Simulation summary

ordered Hf₀.₂₅Zr₀.₇₅O₂ in C2/c, No. 15
functional: PBE
mean electron mass: 0.88 m_e